We ran SevenNet-l3i5+D3(BJ) (machine-learned potential) on Y2ScInF12 (I-42m) (remark: doubtful: the cell and its end members may not have kept one structure) and found that its formation energy referenced to the C2 phases of YScF6 and YInF6 is -1.623 meV per atom.
When Co3Fe (Pm-3m) is calculated with PBE, the elastic stiffness constant C44 is 129.3 GPa, the max. atomic spin moment m_s is 2.635 μB, the polycrystalline Poisson's ratio ν (Hill average) is 0.313, the longitudinal sound velocity v_l (polycrystalline) is 6.044 km/s, the transverse wave speed c_T in a polycrystalline solid is 3.155 km/s and the Debye temperature Θ_D from the average sound velocity is 470.4 K.
We ran PBEsol on the (010) facet of BaN2 (C2/c) (6.5 Å film) and found that its N(E) within ~0.2 eV of E_F is 0.548 states/eV per atom.
We ran PBE on Co3Pt2Al (P2/m) and found that its a-axis length is 5.852 Å, its cell parameter along the b axis is 3.767 Å, its cell length c is 7.432 Å and its β (conventional cell) is 107.1 degrees.
We ran r2SCAN on the (11-20) surface of WMoC2 (P-6m2) (5.8 Å film) and found that its γ_surf is 3.7 J/m^2.
When Ni4AgCuSn2 (P4/mmm) is calculated with r2SCAN, the N(E) within ~0.4 eV of E_F is 0.517 states/eV per atom.
We ran PBE on neutral V_Pt in PtPdSi (I-4m2) (24-atom cell) and found that its N(E) within ~0.4 eV of E_F is 0.407 states/eV per atom.
We ran LDA on a (110) film of LaSe (about 8 Å thick, with Pb for the outermost La) and found that its vacuum work function is 3.9 eV.
When neutral V_Nb in NbMoRu6 (P4/mmm) (under +2% of biaxial strain in the (001) plane, 32-atom cell) is calculated with PBE, the N(E) within ~0.4 eV of E_F is 1.209 states/eV per atom.
We ran PBEsol on neutral V_O in Ge2N2O (Cmc21) (30-atom cell, from the pure elements) (remark: doubtful) and found that its defect formation energy is 3.2 eV.
We ran r2SCAN on a film, in (100) orientation, of ordered NiGe0.5Si0.5 (about 9 Å thick, with Pt for the outermost Ge) and found that its N(E) within ~0.2 eV of E_F is 0.452 states/eV per atom.
When BaSrS3 (I41md) is calculated with GW (G0W0 from PBEsol), the calculated E_gap is 2.9 eV.
We ran HSE06 on the (11-20) surface of In3P2As (P3m1) (4.2 Å film) and found that its calculated E_gap is 2.3 eV.
We ran r2SCAN on Ti2CN (Cmmm) and found that its formation energy per atom is -1.6 eV/atom.
We ran vdW-DF-cx on hexagonal La2O3 (P-3m1) and found that its calculated minimum vertical band gap is 3.909 eV. As measured, La2O3 (C-form, Ia-3) has an optical gap of 5.6 eV (film, onset of strong absorption, UV absorption edge).
We ran PET-OMat-S (machine-learned potential) on neutral Co_Hf in HfCoNiSi2 (C2/m) (30-atom cell, from the pure elements) and found that its defect formation energy is 3.3 eV.
When the (11-20) facet of TlYS2 (R-3m) (4.0 Å film) is calculated with vdW-DF-C09, the electron affinity (EA) is 2.8 eV.
When Na3Li3ZnGa2 (Cm) is calculated with PET-OMat-S (machine-learned potential) (remark: doubtful), the compression modulus is 19 GPa.
We ran RPBE on the (110) surface of Mn2CdSi (P4/mmm) (5.8 Å film) and found that its calculated E_gap is 0.0 eV.
When RuCoIrNiSi8 (Pmm2) is calculated with PET-OMat-S (machine-learned potential), the Hill shear modulus is 30.92 GPa, the isotropic Young's modulus in the Voigt–Reuss–Hill (VRH) scheme is 87.15 GPa and the max. Γ phonon freq. (computed cell) is 367.3 cm^-1.
When Se substituting for P in hexagonal Li3P (P63/mmc) (1 in 6) is calculated with PBE, the a-axis length is 4.238 Å, the cell length c is 7.607 Å, the average of the 11 shortest interatomic distances from the doping site is 2.719 Å and the per-atom volume change ΔV/V_0 is 1.342 %.
We ran r2SCAN on neutral V_C (site 4 of 5) in TiSi4C5 (R3m) (40-atom cell) (remark: doubtful: the moment doesn't fit the electron count, so bands are partly filled on this k-mesh) and found that its net magnetic moment of the simulation cell (spin only) is 1.128 μB and its max. atomic spin moment m_s is 0.243 μB.
We ran PBEsol on the (010) facet of PtNiSi2 (Pmn21) (5.4 Å film) and found that its vacuum work function is 5.1 eV.
We ran r2SCAN on neutral V_O (site 1 of 2) in LaYO3 (R32) (40-atom cell) and found that its average displacement of first-nearest-neighbor atoms away from the defect site is 0.043 Å and its maximum host-atom displacement Δr_max is 0.065 Å.
When LiNa2AgO2 (C2/c) is calculated with PBE, the mean Ag–neighbor distance (2 nearest neighbors) is 2.042 Å and the mean Na–neighbor distance (2 nearest neighbors) is 2.256 Å.
When a sheet of BiSbTe3 (R3m) (2 layers) is calculated with PBE+D3, the calculated minimum vertical band gap is 0.503 eV.
We ran PBEsol on N substituting for O (3-fold site) in MgV2O6 (C2/m) (5.56% N) and found that its a-axis length is 10.00 Å, its cell parameter along the b axis is 3.459 Å, its cell length c is 7.044 Å, its average distance from the dopant site to its nearest neighbor is 1.732 Å and its per-atom volume change ΔV/V_0 is 2.147 %.
We ran SCAN on the (110) facet of zinc-blende GaSb (8.6 Å film) and found that its calculated minimum vertical band gap is 1.022 eV. Experimentally, bulk GaSb (zincblende, F-43m) has a band gap of 0.67 eV (300 K).
We ran PBEsol on the (001) facet of IrCoGeSi (P21) (14.3 Å film) and found that its vacuum work function is 4.6 eV.
When BaSr2TiMoO8 (R3m) is calculated with HSE06 (remark: doubtful: it includes the strain energy of another functional's geometry), the formation energy referenced to the R3m phases of Ba3TiMoO8 and Sr3TiMoO8 is 6.974 meV per atom.
When Y3AlN4 (P-43m) is calculated with AM05, the calculated E_gap is 0.7 eV.
When a sheet of Al4TaNb3Te16 is calculated with PBEsol, the N(E) within ~0.4 eV of E_F is 0.412 states/eV per atom and the mixing enthalpy ΔH_mix with respect to AlNbTe4 and AlTaTe4 in the same 2D structure is -0.283 meV per atom.